Calculated properties

Within GGA-PBEsol, the AgZr₂Hf (110) surface in P4/mmm (slab thickness = 11.1 Å) is found to have a surface energy of 1.8 J/m2. the Al₂Ga₂Mg (100) surface in I4/mmm (slab thickness = 6.2 Å) was studied in HSE (remark: doubtful), where its work function equals 4.4 eV. AuRuTi₂ in P4/mmm was studied in r²SCAN, where its density of states within about 0.4 eV of the Fermi level equals 0.908 states/eV per atom. A platinum atom occupying a copper lattice site (next to 2 Ag and 10 Cu) in Cu₅Ag₂Ni in Pmmm (substitution level 1/20) was studied in TASK, where its density of states within about 0.4 eV of the Fermi level equals 0.380 states/eV per atom. Within OFR2, Al₁₂Ru in Im3̄ is found to have a density of states within about 0.4 eV of the Fermi level of 0.275 states/eV per atom. HfVAl2 in P4/mmm was studied in LAK, where its density of states within about 0.4 eV of the Fermi level equals 0.613 states/eV per atom. Within MGGAC, Ag2SiTe3 in Cmc21 is found to have an electron effective mass of 0.59 m_e. A neutral zinc-on-tantalum antisite defect in ZnMn₄Ta in F4̄3m (supercell of 24 atoms) was studied in PBEsol+DMFT, where its largest lasting moment of a d shell in the paramagnet equals 0.744 μB and its largest instantaneous moment of a d shell equals 2.120 μB. A neutral manganese-site vacancy in MnCrNb₂ in Fm3̄m (supercell of 32 atoms) was studied in SOGGA11, where its density of states within about 0.4 eV of the Fermi level equals 0.901 states/eV per atom. CrClBr2 in C2/m was studied in LAK, where its largest spin moment on one atom equals 3.003 μB. Within HSE12s, the Ir₂Fe (100) surface in C2/m (slab thickness = 4.7 Å) (remark: not the ground state; doubtful) is found to have a work function of 5.0 eV. A silver atom occupying a beryllium lattice site in zinc-blende beryllium selenide in F4̄3m (substitution level 1/27) was studied in HSE (remark: doubtful), where its net spin moment of the cell equals 1 μB. A neutral scandium-site vacancy (next to 1 Bi, 2 Ge and 3 Te) in Sc₈Ge₃BiTe₄ in R3̄m (supercell of 32 atoms) was studied in r²SCAN, where its density of states within about 0.4 eV of the Fermi level equals 0.254 states/eV per atom. Within SCAN, a titanium atom occupying a scandium lattice site (site 1 of 3) in scandium(III) sulfide in R3̄ (substitution level 1/12) (remark: doubtful: it includes the strain energy of another functional's geometry) is found to have a substitution energy of 1.8 eV. Within r²SCAN, Bi substituting for Te in Cd3SSeTe in Cc (1 in 6) is found to have a lattice constant a of 13.18 Å, a lattice constant b of 7.601 Å, a lattice constant c of 8.265 Å, a mean distance from the doped site to its 4 nearest neighbours of 2.855 Å and a change in volume per atom of 0.378 %. Within r2SCAN+SOC, Zn₅Zr₄Sc in P4/mmm is found to have a density of states within about 0.4 eV of the Fermi level of 0.595 states/eV per atom. A neutral Co vacancy in W2IrCo in P4/mmm (32-atom cell, from the pure elements) was studied in r²SCAN, where its formation energy equals 2.8 eV. CuNi in Pnma was studied in MACE-MPA-0 (machine-learned potential), where its volume equals 11 Å³/atom. Within HSE, a (110) surface slab of GaCoSc₂ (approx. thickness 9 Å, Cu instead of the outermost Ga) is found to have a density of states within about 0.2 eV of the Fermi level of 0.678 states/eV per atom. A neutral Co-on-Si antisite in YCo2Si2 in I4/mmm (25-atom cell, from the pure elements) was studied in GGA-PBEsol, where its formation energy equals 2.4 eV. the Ge₄C (112̄0) surface in R3̄m (slab thickness = 7.4 Å) was studied in r²SCAN, where its mean distance to the nearest neighbour equals 2.141 Å, its distance between the film's outermost nuclei equals 6.727 Å and its shortest distance between two atoms equals 1.885 Å. Within HSE, a neutral H interstitial in WMo3 in Pm-3n (32-atom cell, W-rich) (remark: doubtful: it includes the strain energy of another functional's geometry) is found to have a formation energy of 0.2 eV. A platinum atom occupying a lithium lattice site (site 1 of 2) in MnMgLi₂F₆ in R3 (substitution level 1/8) was studied in r²SCAN, where its lattice constant a equals 5.214 Å, its lattice constant c equals 13.87 Å, its mean distance from the doped site to its 3 nearest neighbours equals 2.259 Å and its change in volume per atom equals 4.335 %. Within GGA-PBEsol, Pt substituting for Au in Au2Cu3 in P4/m (1 in 12) is found to have a substitution energy of -0.4 eV. the AuK₅Cl₄ (110) surface in C2/m (slab thickness = 12.6 Å) was studied in TASK (remark: doubtful), where its calculated band gap equals 5.3 eV. the Rh₃Ta₂ (010) surface in Fdd2 (slab thickness = 13.1 Å) was studied in HSE12s, where its work function equals 4.4 eV. Within HSE12s, the Co₃Ta (100) surface in I4/mmm (slab thickness = 3.6 Å) (remark: doubtful: it includes the strain energy of another functional's geometry) is found to have a surface energy of 0.2 J/m2. the Cd₃Mg₂STe₄ (100) surface in Imm2 (slab thickness = 6.7 Å) was studied in PBEsol+D3(BJ) (remark: doubtful: it includes the strain energy of another functional's geometry), where its surface energy equals 0.6 J/m2. Ga₂TeSe₄ in I4/m was studied in GGA-PBEsol, where its mean electronic relative permittivity equals 10.95 and its long-wavelength refractive index (mean over directions) equals 3.309. Within DSH, a neutral antimony-site vacancy in Na₂FrSbS₄ in I4̄2m (supercell of 32 atoms) (remark: doubtful) is found to have a calculated widest gap near the Fermi level of 1.466 eV. the NiNbAs (001) surface in Pnma (slab thickness = 7.2 Å) was studied in r²SCAN, where its surface energy equals 1.8 J/m2. the ordered Si₀.₅Sn₀.₅ (001) surface in Pnnm (hydrogen-terminated film, 10.6 Å thick) was studied in mBEEF, where its calculated smallest direct gap equals 1.598 eV.